{"formula": "ordered Mg₀.₅Zn₀.₅Se", "sg": "No. 115", "case": "Mg-site vanadium, ordered compound, μ_i set to the pure elements", "xc": "rev-vdW-DF2 with HSE06 band edges", "remark": "not checked against measurements", "formation energy (E_F = E_g/2) [eV]": 2.07, "favored charge state for the Fermi level at the gap center [e]": 1}
{"formula": "a-In–Ga–Zn–O with cation ratio In:Ga:Zn = 1:4:1", "case": "O atom (bonded to 1 In and 2 Ga at 1.83 to 2.16 Å), non-defective cell, melt-quench realization 7", "xc": "HSE06 on r2SCAN geometries", "remark": "such values missed their lab check; a learned potential made the glass", "¹⁷O quadrupolar coupling constant C_Q [MHz]": 4.91}
{"formula": "a-In–Ga–Zn–O with cation ratio In:Ga:Zn = 1:1:2", "case": "O atom (bonded to 1 Ga and 2 Zn; 3.16 Å from the defect) at an O vacancy holding one H (charge +1; as H on metal; the missing O was bonded to 1 Ga and 3 Zn; nearest metals Zn at 1.8 Å, Zn at 1.8 Å, Zn at 2.2 Å, Ga at 2.7 Å and Zn at 3.3 Å)", "xc": "HSE06 on r2SCAN geometries", "remark": "such values missed their lab check; a learned potential made the glass", "¹⁷O quadrupolar coupling constant C_Q [MHz]": 5.57}
{"formula": "La₂O₃ (amorphous)", "case": "reaction La-O + HBr → La-Br + H-O of one molecule with one La-O bond, at one 2.53 Å bond chosen for a low-lying TS, where the attacked La has 6 O neighbors and the leaving O has 4 La, at 98°, 106° and 139° to the bond", "xc": "r2SCAN+rVV10", "remark": "this method missed its lab check on reaction energies; a learned potential made the glass; other bonds change too; the search is unsure in glasses with a metal; the molecule falls apart with no barrier; the attacked bond doesn't fully break; includes a lasting rearrangement of the glass", "energy of the product minus that of the free molecule plus the empty glass [eV]": -2.67}
{"formula": "a-In–Ga–Zn–O with cation ratio In:Ga:Zn = 2:3:1", "case": "O atom (bonded to 3 In and 1 Ga; 3.71 Å from the defect) at interstitial H (charge -1; as a hydroxyl; nearest metals Zn at 2.4 Å, Ga at 2.6 Å, In at 2.7 Å, In at 2.8 Å and Ga at 3.0 Å)", "xc": "LAK on r2SCAN geometries", "remark": "such values missed their lab check; a learned potential made the glass; it may ionize in a larger cell; metals trap two of the electrons, and in HSE06 such forms are almost never as stable as charge +1; the sign means little, as η is near 1", "¹⁷O quadrupolar coupling constant C_Q [MHz]": 2.94}
{"formula": "NH₃(ads) → NH₂(ads) + H(ads) on MeCp-covered Ir(211) (1.6 MeCp/nm²)", "case": "lateral cell area: 1.82 nm²", "xc": "r2SCAN+rVV10//rev-vdW-DF2", "remark": "the same calculation in rev-vdW-DF2 missed its lab check on clean surfaces' barriers; any barrier to entering the layer is left out", "saddle-point energy with respect to the gaseous reactant [eV]": -0.33}
{"formula": "Ge(100)-(2×1), with one H on each dimer atom", "case": "N atom (in C8H24N4Ta; bonded to 2 C and Ta; N-C 1.45 Å, N-Ta 1.97 Å; one of 3 alike) of the adsorbed product of the step Ge-H* + Ta(NMe2)5 → Ge-Ta(NMe2)4* + HNMe2, coverage 0.78 per nm²", "xc": "PBEsol ΔSCF on r2SCAN+rVV10 geometries", "remark": "not checked against measurements; the product may have lower forms", "N 1s binding energy shift with respect to N bonded to 2 C and Ta in gaseous pentakis(dimethylamido)tantalum, average of 5 such atoms [eV]": 0.36}
{"formula": "β-Si₃N₄(101̄0) with 4.5 NH₂ and 4.5 NH per nm², after adsorbing 1.5 HCl per nm²", "case": "A = 1.32 nm² per surface cell", "xc": "RPBE//r2SCAN+rVV10", "vacuum level offset between the modified and unmodified surfaces (modified minus unmodified), referenced to the bulk-like region of the slab [eV]": 0.90}
{"formula": "Al", "sg": "No. 225", "case": "Ge on Al's site at the 1/2⟨110⟩ 60° dislocation, 1/2⟨110⟩(111) slip system, dislocation line along ⟨110⟩, one defect every 8.5 Å along the dislocation", "xc": "DFT (PBEsol)", "d_NN(Ge) in the bulk [Å]": 2.85, "Löwdin charge of Ge in the bulk [e]": -0.09}
{"formula": "reaction Al(acac)Cl* → AlCl* + acac* on Al/Cu-terminated θ-CuAl2(101)", "case": "acac: acetylacetonate", "xc": "rev-vdW-DF2", "remark": "DFT didn't follow the whole path", "transition-state Al–O bond length for the bond being broken [Å]": 2.42, "absolute value of the transition-state imaginary frequency, frozen slab [cm⁻¹]": 95, "Bader charge on the adsorbate in the transition state (net) [e]": -0.77, "ΔZPE‡ (forward) [eV]": -0.04}
{"formula": "gas-phase dissociative electron attachment e⁻ + LaCl2(NHtBu) → LaCl(NHtBu)⁻ (rearranged) + Cl", "xc": "CCSD(T)//ωB97X-D3(BJ)", "remark": "not checked against measurements", "thermodynamic threshold (T = 0 K) [eV]": 4.19}
{"formula": "polar Pca2₁ phase of Hf₀.₅Zr₀.₅O₂ with 3.12 cat.% Sr and 6.25 cat.% Ta", "case": "relaxed lattice parameters and positions (zero stress), one Zr₁₅Hf₁₄Ta₂SrO₆₄ SQS, no configurational averaging", "xc": "r2SCAN+rVV10", "average effective coordination number of Ta": 6.7, "average bond distance of Ta to its bonded neighbors [Å]": 2.049, "average effective coordination number of Hf": 6.7, "average bond distance of Hf to its bonded neighbors [Å]": 2.132, "average effective coordination number of Zr": 6.7, "average bond distance of Zr to its bonded neighbors [Å]": 2.144}
{"formula": "zinc blende BeO with Zn on 33.3% of the cation sites", "case": "stress-free, one quasi-random Be32Zn16O48 cell", "xc": "DFT (r2SCAN)", "remark": "not checked against measurements", "relative energy with respect to the wurtzite phase [meV per formula unit]": 0.3}
{"formula": "monoclinic HfO₂", "sg": "No. 14", "case": "pair made of Hf-site Zr and Hf-site La, charge +2, spin 3/2, about C1 symmetry, nucleus: Hf with 7 O at 2.00 to 2.30 Å, 7.45 Å from the atom with the most spin", "xc": "r2SCAN on HSE06 geometries", "remark": "the isotropic part lacks core polarization", "Hf-177 isotropic HFCC [MHz]": -6.62, "axial part (A∥ − A_iso)/2 of the ¹⁷⁷Hf hyperfine tensor [MHz]": 0.42}
{"formula": "NiAl", "sg": "No. 221", "case": "free-standing 0.72 nm thick (100) film, thickness 5 atomic layers, two Al-terminated surfaces, T = 300 K, I ∥ [010]", "xc": "DFT (r2SCAN)", "remark": "not checked against measurements; magnetic here, unlike the bulk, perhaps spuriously; another spin state competes", "ballistic-limit G/W (chemical potential shift Δμ = +0.1 eV) [G₀/nm]": 10.7}
{"formula": "a-In–Ga–Zn–O with cation ratio In:Ga:Zn = 3:2:1", "case": "O atom (neighbours Ga at 1.88 Å (which has 4 O), Ga at 1.88 Å (4 O), Ga at 2.05 Å (5 O)), quenched structure 3, no defects, broadening of 1 eV, energy axis shifted so the ZnO peak matches experiment", "xc": "LAK with a full core hole on r2SCAN geometries", "remark": "such values missed their lab check; a learned potential made the glass", "rising-edge energy at 0.25 Mb in the O K-edge absorption spectrum [eV]": 532.52, "O K-edge absorption centroid position in the 528–548 eV window [eV]": 538.74, "E_peak (O K-edge XAS, peak 1 of 3) [eV]": 534.1, "E_peak (O K-edge XAS, 2nd of 3 peaks) [eV]": 535.5, "O K-edge absorption peak energy (3rd of 3 peaks) [eV]": 538.1}
{"formula": "otherwise uncovered (110) surface of InP", "case": "reaction Cl* + H* → HCl(g) (recombinative desorption) at two top atoms that face each other across a trough (In-Cl and P-H), lateral cell area of 1.47 nm²", "xc": "HSE06-D3(BJ)//r2SCAN+rVV10", "remark": "r2SCAN+rVV10 missed its lab check on barriers; the saddle may be that of another motion", "activation energy [eV]": 1.02, "reverse barrier from the adsorbed products [eV]": 0.01, "overall activation energy, largest rise from any state to a later one, with desorption included [eV]": 1.40}
{"formula": "gallium zinc oxide (amorphous, 1 Ga per 1 Zn)", "case": "O atom (bonded to 2 Ga and 1 Zn; 2.59 Å from the defect) at interstitial H (charge -1; as H on metal; nearest metals Zn at 1.6 Å, Zn at 1.6 Å, Ga at 2.7 Å, Ga at 3.0 Å and Ga at 3.4 Å)", "xc": "LAK on r2SCAN geometries", "remark": "such values missed their lab check; a learned potential made the glass; usually not the lowest form at this charge; includes a lasting rearrangement of the glass", "¹⁷O quadrupolar coupling constant C_Q [MHz]": 5.61}
{"formula": "clean monoclinic ZrO₂(1̄11)", "case": "ordered monolayer of the amine C6H7N (R-NH2 → RNH2*, R = phenyl)", "xc": "rev-vdW-DF2", "remark": "not checked against measurements; a small difference, which magnifies errors", "ΔE per added molecule (2.25 → 4.51 molecules/nm², ΔE < 0 favorable) [eV]": -0.8}
{"formula": "MgAl₂O₄ (amorphous)", "case": "reaction Al-O + HF → Al-F + H-O of one molecule with one Al-O bond, for one 1.84 Å Al–O bond chosen for a low-energy transition state, attacked Al bonded to 5 O, leaving O bonded to 2 Al and 1 Mg at 94° and 141° to that bond", "xc": "transition-state theory on r2SCAN+rVV10", "remark": "not checked against measurements; a learned potential made the glass; the search is unsure in glasses with a metal; the attacked bond doesn't fully break; no tunnelling or back reaction", "log10 of the rate constant in s⁻¹ from the pre-reaction complex at 400 °C": 11.2, "log₁₀ k_eff (effective rate per bond in s⁻¹, equilibrium with 1 bar gas, 400 °C)": 8.0, "log10 of the rate constant in s⁻¹ from the pre-reaction complex at 900 °C": 12.1, "log₁₀ k_eff (effective rate per bond in s⁻¹, equilibrium with 1 bar gas, 900 °C)": 7.3}
{"formula": "the reaction AlI* → Al* + I* on Al-terminated Ni2Al3(10-11)", "xc": "r2SCAN+rVV10//rev-vdW-DF2", "remark": "the same calculation in rev-vdW-DF2 missed its lab check", "activation energy from the adsorbed reactant [eV]": 0.23, "saddle-point energy with respect to the gaseous reactant [eV]": -2.49}
{"formula": "α-Al2O3", "sg": "R-3c", "case": "Bi on Al's site, net spin 0 μB at charge +2 and 1 μB at charge +1", "xc": "HISS", "remark": "this method missed its lab check", "(2+/+) thermodynamic transition level above the valence band edge [eV]": 3.22, "(2+/+) thermodynamic transition level below the conduction band edge [eV]": 6.23}
{"formula": "GaN", "case": "pair made of a vacancy on the N sublattice and N-site As, overall spin moment 1 μB when the defect charge is +2, 0 μB when it is +1", "xc": "DFT (r2SCAN)", "remark": "one charge is never the lowest (negative U); one charge would lose its carrier to a band; from an extrapolated curve; such values missed their lab check", "relaxation energy in charge state +2, from the equilibrium geometry of charge state +1 [eV]": 0.48, "Huang-Rhys parameter for charge state +2, from the relaxed geometry of charge state +1": 19}
{"formula": "2H-WSe2", "sg": "P63/mmc", "case": "O on Se's site next to interstitial H, 2H polytype, at the measured lattice, charge +1, C3v symmetry, local vibrational mode: the 3rd highest of 4", "xc": "DFT (r2SCAN)", "mode kinetic energy fraction on the defect O": 0.88, "mode kinetic energy fraction on the defect H": 0.06, "polar angle θ of the displacement relative to c (defect O) [deg]": 0}
{"formula": "SiHI₂ on Si-terminated tetragonal MoSi₂(112) with 5.6 preadsorbed I atoms per nm²", "case": "lateral cell area: 1.24 nm²", "xc": "optB88-vdW//rev-vdW-DF2", "remark": "the same calculation in rev-vdW-DF2 missed its lab check on clean surfaces; the surface itself rearranges; the layer rearranges into a higher form than its reference, and a lower one may exist; the search may have missed a lower arrangement of the layer", "formation energy (gas-phase references: HI, SiH₄, H₂) [eV]": -1.52}
{"formula": "freestanding rutile-type SnO₂ (P42/mnm) nanosheet with (110) faces and a thickness of 6 cation layers", "case": "p(2×1), clean surfaces, 2 substitutional In at Sn sites with 1 O vacancy per 43 Å² cell, dopants in the surface cation layer", "xc": "r2SCAN on r2SCAN+rVV10 geometries", "remark": "the same calculation in r2SCAN+rVV10 missed its lab check", "E_seg(In) vs. slab center, negative means segregation is favored [eV per In]": -1.153}
{"formula": "indium zinc oxide (amorphous, 1 In per 2 Zn)", "case": "Zn atom (bonded to 4 O; 2.36 Å from the defect) at interstitial H (charge -1; as H on metal; nearest metals Zn at 1.6 Å, In at 2.2 Å, Zn at 2.4 Å, Zn at 3.1 Å and In at 3.3 Å)", "xc": "DFT (r2SCAN)", "remark": "such values missed their lab check; a learned potential made the glass; usually not the lowest form at this charge", "⁶⁷Zn quadrupole coupling C_Q (eQV_zz/h) [MHz]": 18.3, "electric-field-gradient (EFG) asymmetry η": 0.75}
{"formula": "Si substituting for Co at the coincidence interface of B20 CoSi(001) with Ti-terminated TiN(111)", "case": "substituting on the most open Co site, one antisite atom per 1.15 nm², matched at 6:15 surface cells, rotated by 0°, TiN strained by 1.5% and -2.4%", "xc": "DFT (r2SCAN)", "remark": "not checked against measurements; an idealized interface, with no sites tried inside the TiN; r2SCAN probably overstates its magnetism; the host has moments that may be an artifact; the interface was relaxed in a higher electronic state", "E_seg relative to a substitutional site in bulk CoSi (negative if bound) [eV]": -1.64}
{"formula": "a-Ga₂O₃", "case": "O atom (bonded to 3 Ga; 3.27 Å from the defect) at an O vacancy holding one H (charge +1; as H on metal; the missing O was bonded to 3 Ga; nearest metals Ga at 1.8 Å, Ga at 2.1 Å, Ga at 2.4 Å, Ga at 3.2 Å and Ga at 3.5 Å)", "xc": "DFT (r2SCAN)", "remark": "such values missed their lab check; a learned potential made the glass", "¹⁷O quadrupolar coupling constant C_Q [MHz]": 6.40, "electric-field-gradient (EFG) asymmetry η": 0.41}
{"formula": "zero-bias junction of w-Zn₀.₆₇Mg₀.₃₃O(0001) with Hf-terminated HfN(111) on both sides", "case": "8 cation monolayers, zigzag cation ordering, rock-salt HfN electrodes strained to the film's in-plane lattice, single-domain, planes counted in the direction of P", "xc": "r2SCAN+rVV10", "remark": "not checked against measurements; an interface reacted", "plane-resolved DOS at E = E_F in cation plane no. 7 [per eV per cation]": 0.019, "plane-resolved DOS at E = E_F in cation plane no. 8 [per eV per cation]": 0.061}
{"formula": "a-InGaZnO₄", "case": "O atom (of a hydroxyl; neighbours Ga at 1.88 Å (which has 4 O), In at 2.23 Å (6 O); H at 0.992 Å; 0.99 Å from the defect) at interstitial H (charge +1; as a hydroxyl; nearest metals Ga at 2.5 Å, Ga at 2.5 Å, In at 2.8 Å, In at 2.8 Å and Ga at 3.2 Å), broadening of 1 eV, energy axis shifted so the ZnO peak matches experiment", "xc": "r2SCAN with a full core hole", "remark": "not checked against measurements; a learned potential made the glass; includes a lasting rearrangement of the glass", "absolute height of the 1st of 3 peaks in the oxygen K-edge absorption spectrum [Mb]": 0.75, "peak absorption cross section at the oxygen K edge (2nd peak out of 3) [Mb]": 1.53, "absolute height of the 3rd of 3 oxygen K-edge absorption peaks [Mb]": 0.45}
{"formula": "Si(110), with one H on each top Si atom", "case": "reacted NF3 (split into F2HN (with H from the slab, with no bond to the surface) and F (on Si)), coverage 0.80 per nm²", "xc": "r2SCAN on r2SCAN+rVV10 geometries", "remark": "other products may be lower", "adsorbate-induced vacuum level shift relative to the adsorbate-free surface [eV]": 0.30}